| formula | system | method | remark | result |
|---|---|---|---|---|
| the 180° domain wall on (11-20) in wurtzite GaP | the armchair inversion boundary, at -3% biaxial strain across the polar axis | r²SCAN+rVV10 | not checked against measurements; small changes of the gap are unreliable | calculated bandgap (of a single domain, on the supercell's k-mesh) 1.6 eV; calculated bandgap (with the walls, on the supercell's k-mesh) 1.7 eV; valence band edge relative to the single-domain value -0.03 eV; conduction band edge energy referenced to the single-domain conduction band edge 0.02 eV |
| H at the Σ5 (310)[001] symmetric tilt grain boundary in fcc Rh | one solute atom per 0.91 nm² | DFT-PBEsol | the same calculation in r2SCAN missed its lab check | impurity segregation energy at the preferred site with respect to an interstitial position in bulk Rh (negative = exothermic) -0.34 eV |
| S at the Σ13(431)[1̄11] symmetric tilt GB in bcc Mo | interstitial, 3.95 solute atoms/nm² | PBEsol + Landauer transport | the same calculation in r2SCAN missed its lab check on pure metals' clean boundaries; may not be converged | ΔγGB (specific resistance change from the clean GB) 0.155 fΩ m²; ASR (area-specific resistance) 0.926 fΩ m²; mean electron reflection probability 53.1 %; area-normalised Landauer conductance, G/A 0.5741 ×10¹⁵ S/m² |
| amorphous In-Ga-Zn-O (In:Ga:Zn = 4:1:1) | O atom (bonded to 2 In and 1 Ga at 1.83 to 2.21 Å), defect-free, melt-quenched sample 1 | DFT (r2SCAN) | such values missed their lab check; a learned potential made the glass | NQCC C_Q for ¹⁷O 4.92 MHz; quadrupolar asymmetry parameter ηQ 0.41 |
| TiO₂ (rutile, P4₂/mnm, clean (110) surface) | reaction Ti* + 4 CH3OH(g) → Ti vacancy holding 4 H + Ti(OCH3)4(g) at a top Ti atom (originally bonded to 5 O), A = 1.15 nm² per surface cell | r²SCAN+rVV10 | this method missed its lab check on which materials etch; sensitive to the slab's thickness | overall energy of reaction per atom etched -0.98 eV |
| Ir(111) surface with a 1/4 ML (2×2) oxygen overlayer in fcc hollow sites | C atom (in C2H5Ga; bonded to 3 H and C) of reacted GaEt3 (split into C2H5Ga (on Ir and O), C2H5 (on O) and C2H5 (on Ir)), θ = 0.98 nm⁻² | RPBE ΔSCF on r²SCAN+rVV10 geometries | not checked against measurements; other products may be lower | C 1s CLS (reference: C bonded to 3 H and C in gas-phase Et3Ga, work function φ of the adsorbate-free surface added) -0.66 eV |
| gaseous WClBr4 | name: tetrabromochlorotungsten | ωB97M-V//ωB97X-D3(BJ) | - | W 5d character of the orbital vacated on vertical ionization 62 %; Br 4p character of the orbital vacated on vertical ionization 36 %; RMS radius of the orbital vacated by vertical ionization 1.9 Å |
| gaseous AsH2Me | name: methylarsine | binary-encounter-Bethe (BEB) theory on Hartree-Fock orbitals with an ωB97M-V threshold | not checked against measurements | σ_max (total electron-impact ionization) 7.78 Å²; incident electron energy at maximum ionization cross section 63 eV |
| a-SiO₂/a-InGaZnO₄ interface with a nearby oxygen vacancy | 1.2 Å into the amorphous InGaZnO4 from interface 2, total charge +2, reaction: H in the O vacancy + H on a nearby anion → the vacancy + H2 | HSE06 + transition-state theory with a kT/h prefactor | one path at one site in one model; the bonds that change differ from those named; an end point may not be fully relaxed; may include a change elsewhere in the stack; more than one step, with one saddle converged; the reactants have a lower arrangement; not checked against measurements | log₁₀ of the forward reaction rate (s⁻¹) including zero-point energy at 125 °C 2.8; log₁₀ of the forward reaction rate (s⁻¹) including zero-point energy at 400 °C 7.2 |
| amorphous MgSiO3 | reaction Mg-O + H2O → Mg-OH + H-O of one molecule with one Mg-O bond, at one 1.91 Å bond picked for a low transition state, with the attacked Mg bonded to 5 O, and the leaving O to 1 Si and 2 Mg at angles of 88° and 170° to the bond | r²SCAN on r²SCAN+rVV10 geometries | the same calculation in r2SCAN+rVV10 missed its lab check on reaction energies; a learned potential made the glass; other bonds change too; the search is unsure in glasses with a metal; the attacked bond doesn't fully break | net reaction energy E_rxn (reference: molecule in vacuum and empty glass matrix, negative values favorable) -0.71 eV |
| amorphous InGaZnO4 (cooled at 3 K/ps) | O atom (bonded to 1 In, 1 Ga and 1 Zn; 3.39 Å from the defect) at interstitial H (charge +1; as a hydroxyl; nearest metals Zn at 2.3 Å, In at 2.7 Å, In at 2.7 Å, In at 2.8 Å and Zn at 3.0 Å) | HSE06 on r²SCAN geometries | such values missed their lab check; a learned potential made the glass; the sign means little, as η is near 1 | NQCC C_Q for ¹⁷O 2.80 MHz |
| decomposition of surface-bound O₂ to 2 surface-bound oxygen atoms on Ru(0001) already carrying 11.8 O per nm² | lateral cell area: 1.02 nm² | rev-vdW-DF2 | - | r‡(O–O), breaking bond 1.70 Å; magnitude of the TS imaginary frequency with the slab atoms held fixed 468 1/cm; Bader charge on the adsorbate in the transition state (net) -0.92 e; ΔZPE‡ (forward) -0.03 eV |
| La-for-Al substitution in the amorphous Al₂O₃ layer of an Mo(110)-electrode stack | 2.7 Å from the electrode's outer plane at interface 1, at a site bonded to 4 O, 8.9×10¹³ per cm² | DFT-PBEsol | one site in one model; includes a wider rearrangement of the stack; only its sign was checked against measurements | change in n-type Schottky barrier height, ΔSBH_n (positive with rising EWF) 0.14 eV |
| silicon (100) surface, initially bare with p(2×2) buckled dimers, after adsorption of 3.4 × 10¹⁴ HF molecules/cm² | A = 1.18 nm² per surface cell | r²SCAN+rVV10 | - | number of cleaved back bonds in the supercell 0.0 |
| amorphous In-Ga-Zn-O (In:Ga:Zn = 3:2:1) | nearest metal to an H on metal at interstitial H (charge -1) | HSE06 ΔSCF on r²SCAN geometries | not checked against measurements; a learned potential made the glass; without the cell's charged background, about 0.2 eV higher per unit of positive charge; some sites aren't minima in HSE06; most sites probably have a lower form | avg. ΔBE(In 3d) (4 In sites, vs. mean In BE of the defect-free film) -0.34 eV; In 3d BE shift vs. the defect-free film's In mean (lowest of 4 In sites) -0.52 eV; In 3d core-level binding energy shift relative to the In average in the defect-free film (maximum over 4 sites where the atom is In) 0.03 eV |
| amorphous SiO₂ with 4.1 OH per 100 Å² of surface | reaction O-[C5H13O2Si]* + HfCl4 → O-HfCl3* + [C5H13O2Si]Cl at a full inhibitor layer of trimethoxy(propyl)silane (bound by Si(nPr)(OMe)3 + H* → SiC5H13O2* + CH4O; 2.8 per nm²), slab cell with a surface area of 1.45 nm² | HSE06-D3(BJ)//r²SCAN+rVV10 | not checked against measurements; one patch of a glass that a learned potential made; the slab has a lower form | saddle-point energy relative to the isolated reactants 1.85 eV; reaction barrier from the adsorbed state 2.78 eV; reaction energy from the separated reactants to the separated products -0.29 eV |